Within DFT (r2SCAN), SrZnSi2 (space group Pnma) is found to have an electrons per atom (filled shells, Zn 3d) of 10, a band centre from the Fermi level (filled shells, Zn 3d) of -8.07 eV, an electrons per atom (filled shells, Si 3p) of 3.5 and a band centre from the Fermi level (filled shells, Si 3p) of -3.55 eV.
Ba2AgSn (space group P2_1/m) was studied in DFT (r2SCAN), where its electrons per atom (filled shells, Ba 5p) equals 6.0, its band centre from the Fermi level (filled shells, Ba 5p) equals -14.24 eV, its electrons per atom (filled shells, Ag 4d) equals 9.9, its band centre from the Fermi level (filled shells, Ag 4d) equals -4.74 eV, its electrons per atom (filled shells, Sn 5s) equals 1.7 and its band centre from the Fermi level (filled shells, Sn 5s) equals -6.88 eV.
K2MoO3(C2O4)·H2O (space group P2_1/c) was studied in r2SCAN+U+rVV10, where its electrons per atom (filled shells, K 3p) equals 6.0, its band centre from the valence band top (filled shells, K 3p) equals -10.82 eV, its electrons per atom (filled shells, Mo 4d) equals 3.4, its band centre from the valence band top (filled shells, Mo 4d) equals -3.82 eV, its electrons per atom (filled shells, H 1s) equals 0.4 and its band centre from the valence band top (filled shells, H 1s) equals -6.37 eV.
AgTeF5 (space group Pnma) was studied in r2SCAN+rVV10, where its electrons per atom (filled shells, Ag 4d) equals 10, its band centre from the valence band top (filled shells, Ag 4d) equals -0.35 eV, its electrons per atom (filled shells, Te 5s) equals 1.6, its band centre from the valence band top (filled shells, Te 5s) equals -8.41 eV, its electrons per atom (filled shells, Te 5p) equals 1.5 and its band centre from the valence band top (filled shells, Te 5p) equals -5.44 eV.
CaZrTiIr2 (space group I-4m2) was studied in DFT (r2SCAN), where its electrons per atom (filled shells, Zr 4d) equals 3.1, its band centre from the Fermi level (filled shells, Zr 4d) equals -2.62 eV, its electrons per atom (filled shells, Ti 3d) equals 2.8, its band centre from the Fermi level (filled shells, Ti 3d) equals -2.06 eV, its electrons per atom (filled shells, Ir 5d) equals 8.1 and its band centre from the Fermi level (filled shells, Ir 5d) equals -3.08 eV.
Within DFT (r2SCAN), LaMgAuSi2 (space group I-4m2) is found to have an electrons per atom (filled shells, Si 3p) of 3.3 and a band centre from the Fermi level (filled shells, Si 3p) of -3.55 eV.
ordered Cs0.5Rb0.5TlF2 (space group P2/m) was studied in DFT (r2SCAN), where its electrons per atom (filled shells, Tl 6p) equals 0.5, its band centre from the valence band top (filled shells, Tl 6p) equals -2.72 eV, its electrons per atom (filled shells, F 2p) equals 5.7 and its band centre from the valence band top (filled shells, F 2p) equals -2.06 eV.
CoCmO3 (space group R-3c) was studied in r2SCAN+U, where its electrons per atom (filled shells, Co 3d) equals 7.1, its band centre from the valence band top (filled shells, Co 3d) equals -3.01 eV, its electrons per atom (filled shells, Cm 6d) equals 1.2, its band centre from the valence band top (filled shells, Cm 6d) equals -3.39 eV, its electrons per atom (filled shells, Cm 5f) equals 7.1 and its band centre from the valence band top (filled shells, Cm 5f) equals -0.90 eV.
Cs2TiPo3 (space group Cmcm) was studied in r2SCAN+rVV10, where its electrons per atom (filled shells, Cs 5p) equals 6.0, its band centre from the valence band top (filled shells, Cs 5p) equals -9.26 eV, its electrons per atom (filled shells, Ti 3d) equals 2.7, its band centre from the valence band top (filled shells, Ti 3d) equals -1.90 eV, its electrons per atom (filled shells, Po 6p) equals 4.8 and its band centre from the valence band top (filled shells, Po 6p) equals -1.96 eV.
Within DFT (r2SCAN), Y3Au4Ge2Si2 (space group Immm) is found to have an electrons per atom (filled shells, Ge 4p) of 3.1, a band centre from the Fermi level (filled shells, Ge 4p) of -3.29 eV, an electrons per atom (filled shells, Si 3p) of 3.2 and a band centre from the Fermi level (filled shells, Si 3p) of -3.90 eV.
V12Al3Ge (space group Pmmm) was studied in DFT (r2SCAN), where its electrons per atom (filled shells, Ge 4p) equals 3.3 and its band centre from the Fermi level (filled shells, Ge 4p) equals -3.62 eV.
Rh2Cm2O7 (space group Fd-3m) was studied in DFT (r2SCAN), where its electrons per atom (filled shells, O 2p) equals 4.8 and its band centre from the Fermi level (filled shells, O 2p) equals -3.77 eV.
K2Cr2GeSe6 (space group C2/m) was studied in r2SCAN+rVV10, where its electrons per atom (filled shells, Ge 4p) equals 2.2, its electrons per atom (filled shells, Se 4p) equals 4.7 and its band centre from the valence band top (filled shells, Se 4p) equals -2.37 eV.
CrRhPt (space group C2/m) was studied in DFT (r2SCAN), where its electrons per atom (filled shells, Cr 3d) equals 4.9, its band centre from the Fermi level (filled shells, Cr 3d) equals -2.20 eV, its electrons per atom (filled shells, Rh 4d) equals 8.3, its band centre from the Fermi level (filled shells, Rh 4d) equals -2.67 eV, its electrons per atom (filled shells, Pt 5d) equals 8.9 and its band centre from the Fermi level (filled shells, Pt 5d) equals -3.79 eV.
Sc6TiSe8 (space group Fm-3m) was studied in DFT (r2SCAN), where its electrons per atom (filled shells, Sc 3d) equals 1.9, its electrons per atom (filled shells, Ti 3d) equals 2.9, its band centre from the Fermi level (filled shells, Ti 3d) equals -1.78 eV, its electrons per atom (filled shells, Se 4p) equals 4.8 and its band centre from the Fermi level (filled shells, Se 4p) equals -4.70 eV.
Within r2SCAN+U, CaLaCoFeO6 (space group Pc) is found to have an electrons per atom (filled shells, La 5d) of 1.2, a band centre from the valence band top (filled shells, La 5d) of -3.26 eV, an electrons per atom (filled shells, La 4f) of 0.2, a band centre from the valence band top (filled shells, La 4f) of -2.26 eV, an electrons per atom (filled shells, Co 3d) of 6.9 and a band centre from the valence band top (filled shells, Co 3d) of -3.96 eV.
Within r2SCAN+rVV10, Sr2CaAs2 (space group Ibam) is found to have an electrons per atom (filled shells, As 4s) of 1.8, a band centre from the valence band top (filled shells, As 4s) of -9.26 eV, an electrons per atom (filled shells, As 4p) of 5.0 and a band centre from the valence band top (filled shells, As 4p) of -1.18 eV.
Within DFT (r2SCAN), TiW3B4 (space group Pmm2) is found to have an electrons per atom (filled shells, Ti 3d) of 2.9, a band centre from the Fermi level (filled shells, Ti 3d) of -3.00 eV, an electrons per atom (filled shells, W 5d) of 4.9, a band centre from the Fermi level (filled shells, W 5d) of -4.20 eV, an electrons per atom (filled shells, B 2p) of 2.6 and a band centre from the Fermi level (filled shells, B 2p) of -5.67 eV.
Na3CeI6 (space group C2) was studied in r2SCAN+U, where its electrons per atom (filled shells, Ce 5d) equals 1.7, its electrons per atom (filled shells, Ce 4f) equals 1.2, its band centre from the valence band top (filled shells, Ce 4f) equals -0.07 eV, its electrons per atom (filled shells, I 5p) equals 5.5 and its band centre from the valence band top (filled shells, I 5p) equals -1.49 eV.
Within DFT (r2SCAN), La2ZnGa3Al4 (space group P-4m2) is found to have an electrons per atom (filled shells, La 5d) of 2.2, a band centre from the Fermi level (filled shells, La 5d) of -2.70 eV, an electrons per atom (filled shells, La 4f) of 0.2, a band centre from the Fermi level (filled shells, La 4f) of -1.54 eV, an electrons per atom (filled shells, Zn 3d) of 9.9 and a band centre from the Fermi level (filled shells, Zn 3d) of -7.92 eV.
Within DFT (r2SCAN), RbBa2PtO4 (space group I4/mmm) is found to have an electrons per atom (filled shells, O 2p) of 5.1 and a band centre from the valence band top (filled shells, O 2p) of -2.68 eV.
Within DFT (r2SCAN), Ir3PdGa4 (space group P4/mmm) is found to have an electrons per atom (filled shells, Ir 5d) of 8.1, a band centre from the Fermi level (filled shells, Ir 5d) of -3.53 eV, an electrons per atom (filled shells, Pd 4d) of 9.3, a band centre from the Fermi level (filled shells, Pd 4d) of -4.12 eV, an electrons per atom (filled shells, Ga 4s) of 1.0 and a band centre from the Fermi level (filled shells, Ga 4s) of -8.49 eV.
Within r2SCAN+rVV10, Cs4P3 (space group Cmcm) is found to have an electrons per atom (filled shells, Cs 5p) of 5.9, a band centre from the valence band top (filled shells, Cs 5p) of -10.09 eV, an electrons per atom (filled shells, P 3p) of 4.1 and a band centre from the valence band top (filled shells, P 3p) of -2.22 eV.
AgAu2Bi (space group P4/mmm) was studied in DFT (r2SCAN), where its electrons per atom (filled shells, Bi 6p) equals 3.4 and its band centre from the Fermi level (filled shells, Bi 6p) equals -3.87 eV.